According to DFT (PBEsol), CuMoO4 (copper molybdate) (Cmcm) (+1.6% uniaxial deformation along [100]) has a maximum local spin moment of 0.609 μB, an elastic strain energy of 1.548 meV/atom and a uniaxial normal stress (compression negative) of 2.538 GPa.
According to DFT-LDA, PtAg (Pm-3m) has a calculated band gap of 0.0 eV.
According to r2SCAN meta-GGA, Mg2Ge3ZnO6 (Pm) has an effective mass of electrons of 0.54 m_e.
According to DD-RSH-CAM, antimonselite (antimony selenide) (shear strain of +4.5% between the [001] and [010] directions) has a calculated band gap of 1.3 eV. Experiment gives unstrained Sb2Se3 (orthorhombic, Pnma) a band gap of 1.2 eV.
At the r2SCAN-L level, CrCoPt6 (P4mm) shows a magnetic moment of 0.0 Bohr magnetons per atom.
At the DFT-LDA level, PdNi2AuIn2 (Cmmm) shows an electronic density of states near the Fermi level (within about 0.2 eV) of 0.632 states/eV per atom.
According to HSE06+D3, PCl5 (phosphorus pentachloride) (P21/c) has a volume of 31 A^3/atom.
According to BLYP, Pb4Sn2S3Se3 (Cm) (remark: doubtful: it includes the strain energy of another functional's geometry) has an E_form of -0.6 eV atom⁻¹.
According to MACE-MPA-0 (machine-learned potential), VTa3B4 (Pmm2) (remark: without LO-TO splitting) has a highest-frequency Γ mode without LO–TO splitting of 613 cm⁻¹.
According to r2SCAN+rVV10, Cu2Cr3SbS8 (R-3m) has a magnetic moment of 0.6 Bohr magnetons per atom.
According to PET-OMAD-S (machine-learned potential), Au7Cu2In2 (Immm) ((001) plane strained biaxially by +1.5%) has a volume of 18 A^3/atom.
At the r2SCAN+D3(BJ) level, HfZr2PtS8 (P2/m) shows a volume of 21 A^3/atom.
At the DFT (PBEsol) level, ScRh4Al3 (Pmmm) shows a volume of 14 A^3/atom.
According to HSE06 hybrid DFT, KNaThCl6 (Cm) has a calculated minimum vertical band gap of 6.651 eV and a hole conductivity effective mass (directional harmonic mean) of 3.938 m_e.
At the DFT-LDA level, Fe2Mn (P-3m1) shows an elastic tensor component C12 of 168.4 GPa, an elastic tensor component C13 of 143.2 GPa, an elastic tensor component C33 of 491.8 GPa, an elastic tensor component C44 of 79.74 GPa, a maximum local spin moment of 1.861 μB and a magnetocrystalline anisotropy per atom (positive favours an easy axis over an easy plane) of 0.012 meV/atom.
At the r2SCAN+rVV10 level, La2HfRh4Ge3 (P-4m2) (remark: doubtful: it includes the strain energy of another functional's geometry) shows an E_form of -1.0 eV atom⁻¹.
At the vdW-DF3-opt1 level, InGaNSb (P3m1) (remark: doubtful: the k-mesh, or the interpolation on it, may be too coarse) shows an electronic density of states near the Fermi level (within about 0.2 eV) of 0.291 states/eV per atom.
According to LAK, NbSn2Se6 (C2/m) (at 0.5 GPa) has an electronic density of states near the Fermi level (within about 0.2 eV) of 0.192 states/eV per atom.
At the MACE-MPA-0 (machine-learned potential) level, CrPt2Al4 (R-3m) shows a K0 of 152 GPa.
According to EAM (force field), CoNiAg2 (P-6m2) has a K0 of 134 GPa.
According to HSE06 hybrid DFT, MgPdO3 (P63/mmc) has a volume of 16 A^3/atom.
At the HSE06 hybrid DFT level, BeAs2 (C2/c) (+1.6% biaxial strain in the (001) plane, other dimensions held) shows an average nearest-neighbor distance ⟨dNN⟩ of 2.254 Å, a min. As–1NN distance of 2.225 Å and a longest As bond length in the first coordination shell of 2.450 Å.
According to DFT (PBEsol), NbV2Ge6 (C222) ((010) biaxial strain, ε∥ = -2.25%, ε⊥ = 0) has an electronic density of states near the Fermi level (within about 0.2 eV) of 0.533 states/eV per atom, an elastic strain energy of 20.77 meV/atom and a mean in-plane stress σ∥ (positive = tensile) of -10.40 GPa.
At the PET-OMAD-S+D3(BJ) (machine-learned potential) level, MgV2O2F8 (C2/m) ((001) plane strained biaxially by -1%) shows an elastic strain energy of 0.705 meV/atom and a mean in-plane stress σ∥ (positive = tensile) of -0.825 GPa.
According to DFT (PBEsol), NbWAl10 (P312) has a K0 of 122 GPa.
At the vdW-DF level, Ge6Si3C (R3m) ((0001) biaxial strain, ε∥ = +2.4%, ε⊥ = 0) shows an electronic density of states near the Fermi level (within about 0.2 eV) of 0.062 states/eV per atom.
At the MACE-MPA-0 (machine-learned potential) level, Sc3Ti3Rh4In6 (Amm2) shows a volume of 19 A^3/atom.
At the HSE06 hybrid DFT level, MoPt2Se6 (C2/m) shows a maximum local spin moment of 1.920 μB.
At the MACE-MPA-0 (machine-learned potential) level, SnAu2InBi (P3m1) shows an elastic tensor component C44 of 2.51 GPa, a VRH Poisson's ratio of 0.417, a longitudinal sound velocity vl (polycrystalline) of 2.198 km/s, a transverse elastic wave velocity in the polycrystal of 0.827 km/s and a θD from the mean sound velocity of 90.73 K.
According to DFT (PBEsol), KTiF2Cl2 (P4/mmm) has a volume of 21 A^3/atom.
At the DFT (PBEsol) level, VN (vanadium nitride) (I4/mmm) (using the MnN cell parameters) shows an electronic density of states near the Fermi level (within about 0.4 eV) of 0.834 states/eV per atom.
At the r2SCAN meta-GGA level, Al2SiO5 (Pnnm) (at 4 GPa) shows a longest Al bond length in the first coordination shell of 2.036 Å and a relative volume change of -2.365 %.